Simulation summary

PBEsol ΔSCF on r2SCAN+rVV10 geometries gives a surface Zn atom (bonded to 3 O, and to O of the adsorbate; 1.4 Å below the adsorbate-free surface's top heavy atom) beside the adsorbed product of the step OH* + EtOH → OEt* + H2O on hydroxylated wurtzite ZnO(0001), with 5.6 bridging OH per nm² (coverage 0.92 per nm²) (remark: the slab has an unscreened polarization field; the slab's own field lowers the top's lines by roughly 0.2 eV against the substrate's; its calibration, in a metal, may not carry over; the product may have lower forms) a Zn 2p3/2 binding energy (referenced to the vacuum level of the adsorbate-free surface, calibrated to one measured line) of 1024.31 eV.